Calculated properties

Formula  Symmetry  Case  Functional  Remark  Formation energy [eV]
NbRh5Si  P4/mmm  neutral Rh-on-Si antisite, 28-atom cell, from the pure elements  HSE06  doubtful: it includes the strain energy of another functional's geometry  5.51
Ti<sub>3</sub>B<sub>2</sub>  P4/mbm, No. 127  neutral Ti vacancy (12-fold site), 30-atom cell, B-rich  r²SCAN+rVV10  -  0.84
RbAuCdS2  Pcca  neutral S vacancy, 40-atom cell, from the pure elements  AM05  doubtful: it includes the strain energy of another functional's geometry  2.11
Ag3In4Sn  P3m1  neutral Sn-on-Ag antisite (site 1 of 3), 32-atom cell, from the pure elements  r²SCAN+SOC  doubtful: it includes the strain energy of another functional's geometry  0.24
johachidolite (AlCaB<sub>3</sub>O<sub>7</sub>)  -  neutral Al-on-B antisite defect (site 2 of 2), 48-atom cell, from the pure elements  HSE06  doubtful: it includes the strain energy of another functional's geometry  0.37
Zr<sub>5</sub>HfN<sub>6</sub>  P-6m2, No. 187  neutral Hf vacancy, 48-atom cell, from the pure elements  PET-OMAD-S (machine-learned potential)  -  5.04
V<sub>3</sub>NbTa<sub>4</sub>C<sub>4</sub>  P3m1, No. 156  neutral Ta vacancy (site 3 of 4), 48-atom cell, from the pure elements  r²SCAN+SOC  -  5.17
AlAgAu<sub>2</sub>Te<sub>4</sub>  I-42m, No. 121  neutral Au-on-Te antisite defect, 32-atom cell, from the pure elements  HSE06  doubtful: it includes the strain energy of another functional's geometry  1.27
RhAgGeS<sub>4</sub>  Imma, No. 74  neutral S-on-Ge antisite defect, 28-atom cell, from the pure elements  AM05  doubtful: it includes the strain energy of another functional's geometry  2.65
HfGeSi<sub>2</sub>O<sub>8</sub>  Immm, No. 71  neutral Si-on-Hf antisite defect, 48-atom cell, from the pure elements  r²SCAN+rVV10  doubtful: it includes the strain energy of another functional's geometry  1.94
AuNi<sub>4</sub>Ti  F-43m, No. 216  neutral interstitial H atom, 24-atom cell, from the pure elements  r2SCAN  -  0.34
Pt<sub>2</sub>ZrS<sub>2</sub>Te<sub>4</sub>  P3m1, No. 156  neutral Zr-on-Pt antisite defect (next to 6 Te), 36-atom cell, from the pure elements  MS0  doubtful: it includes the strain energy of another functional's geometry  -0.51
WCaSr<sub>2</sub>N<sub>4</sub>  Pmn2<sub>1</sub>, No. 31  neutral N vacancy (site 1 of 3), 32-atom cell, from the pure elements  r²SCAN+rVV10  doubtful: it includes the strain energy of another functional's geometry  3.34
MoWTa<sub>2</sub>C<sub>4</sub>  P3m1, No. 156  neutral Ta-on-W antisite defect, 32-atom cell, from the pure elements  PET-MAD-S 1.6 (machine-learned potential)  -  -0.19
Zn<sub>5</sub>CdSeTe<sub>5</sub>  P3m1, No. 156  neutral interstitial Cu atom, 36-atom cell, from the pure elements  SCAN+rVV10  doubtful: it includes the strain energy of another functional's geometry  2.28
Sn<sub>2</sub>ZnCd<sub>3</sub>O<sub>8</sub>  Imm2, No. 44  neutral Zn-on-Cd antisite defect (6-fold site), 28-atom cell, from the pure elements  r²SCAN+D3(BJ)-ATM  -  -0.73
Al<sub>4</sub>Cu<sub>2</sub>Co  R-3m, No. 166  neutral interstitial O atom, 28-atom cell, from the pure elements  r²SCAN+rVV10  doubtful: it includes the strain energy of another functional's geometry  -3.08
K2CrOF5  C2/c  neutral He interstitial, 36-atom cell, from the pure elements  PBEsol  -  0.32
Si13C  Imm2  neutral Si interstitial, 28-atom cell, C-rich  MACE-MPA-0 (machine-learned potential)  -  0.91
CoTeS2  R-3m  neutral Co vacancy, 28-atom cell, from the pure elements  PBEsol  -  1.92
In4Ga3P7  Cm  neutral In vacancy (site 1 of 4), 42-atom cell, from the pure elements  SOGGA11  doubtful: it includes the strain energy of another functional's geometry  3.58
MgZn2O3  Amm2  neutral Mg vacancy (site 2 of 2), 24-atom cell, from the pure elements  LDA  doubtful: it includes the strain energy of another functional's geometry  8.57
TaZrSe<sub>2</sub>Te<sub>2</sub>  P-3m1, No. 164  neutral Te self-interstitial, 24-atom cell, from the pure elements  rev-vdW-DF2  doubtful: it includes the strain energy of another functional's geometry  2.09
Ir<sub>3</sub>Ca<sub>2</sub>Si  R-3m, No. 166  neutral interstitial H atom, 24-atom cell, from the pure elements  PBEsol  -  -0.21
RhBiBr<sub>6</sub>  -  neutral Rh vacancy in a sheet, 32-atom cell, from the pure elements  PBEsol  -  3.23
Sn<sub>2</sub>Si<sub>5</sub>CGe<sub>6</sub>  P1, No. 1  neutral Ge vacancy (site 2 of 6), 28-atom cell, from the pure elements  HSE06  doubtful: it includes the strain energy of another functional's geometry  1.70
In2Al5Sb7  Imm2  neutral Sb vacancy (site 1 of 4), 28-atom cell, from the pure elements  HSE06  doubtful: it includes the strain energy of another functional's geometry  3.08
Sn<sub>6</sub>Nb<sub>6</sub>Sr  P6/mmm, No. 191  neutral Sn vacancy (site 1 of 3), 26-atom cell, from the pure elements  PBEsol  -  3.91
ZrHf<sub>6</sub>C<sub>3</sub>N<sub>4</sub>  C2/m, No. 12  neutral C vacancy (site 2 of 2), 42-atom cell, from the pure elements  r2SCAN  -  1.84
Ni<sub>4</sub>TaP<sub>2</sub>  P4<sub>2</sub>/mnm, No. 136  neutral P vacancy, 28-atom cell, from the pure elements  SevenNet-0 (machine-learned potential)  -  2.18
TaNbC2  P-6m2  neutral Nb interstitial, 32-atom cell, from the pure elements  HSE06  doubtful: it includes the strain energy of another functional's geometry  4.21
Ga2AlN3  Pm  neutral N vacancy (site 3 of 6), 24-atom cell, from the pure elements  LDA  doubtful: it includes the strain energy of another functional's geometry  4.11